HfAlC2 (P4/mmm), +1.2% uniaxial strain along [001] by HISS (remark: without LO-TO splitting) → highest Γ-point phonon frequency 653 cm⁻¹
NbCo4Ag (F-43m) by PET-OMat-S (machine-learned potential) → Hill-averaged shear modulus G_H 71.04 GPa, VRH-averaged elastic modulus E 187.0 GPa, elastic stiffness c11 249.2 GPa, elastic stiffness c12 129.8 GPa, elastic stiffness c44 79.79 GPa, Poisson's ratio (Hill) 0.316
ZnAl2B6 (P6/mmm), on the lattice of MgAl2B6 by HSE12s+SOC → theoretical energy gap 0.0 eV
Bi2STeBr2 (P3m1) by DFT (LDA) → enthalpy of formation -0.6 eV atom⁻¹
Al4PAs2Sb (P-42m) by DFT-r2SCAN → direction-averaged hole mass m_h (harmonic mean) 0.265 mₑ
Ba2PdAuP2 (P-6m2), at 2 GPa by DFT-PBEsol → ΔV/V -2.640 %
Bi2OSeCl2 (Cm) by r²SCAN+D3(BJ) → lattice constant a 6.751 angstrom, b-axis lattice constant 3.900 angstrom, c-axis lattice parameter 11.29 angstrom, density 6.521 g/cm^3, average nearest-neighbour interatomic distance 2.679 angstrom, average distance from O to its 3 nearest neighbors 2.311 angstrom
Ca3SeC3 (P-6m2), +2% biaxial strain in the (0001) plane by DFT-HSE06 → theoretical lowest direct bandgap 2.635 eV, total energy per atom referenced to zero strain 7.521 meV/atom, mean biaxial stress (tension positive) 3.133 GPa
YSc3O8 (Cm) by r²SCAN+D3(BJ) → m_e* 1.57 mₑ
Cd2ZnS3 (P6_3mc) by DFT-PBEsol → average volume per atom 23 Å3/atom
antiperovskite Mn3PtN (Pm-3m) by DFT-PBEsol (remark: not the ground state) → mean density of states in a window of roughly ±0.2 eV centred on E_F 1.225 states/eV per atom, spin polarization P close to the Fermi level 25.83 %, largest local spin magnetic moment μ_spin 2.190 Bohr magnetons
HfSn2S5Se (P3m1) by r²SCAN+D3(BJ) → density 5.181 g/cm^3, average nearest-neighbour interatomic distance 2.577 angstrom, lattice constant a 3.676 angstrom, c-axis lattice parameter 17.95 angstrom, Sn-site bond length averaged over the 6 nearest neighbours 2.598 angstrom